| formula | symmetry | method | energy of mixing from TiO and ZrO in the C2/m structure [meV/atom] |
|---|---|---|---|
| Zr4TiO5 | C2/m | PBEsol | 20.20 |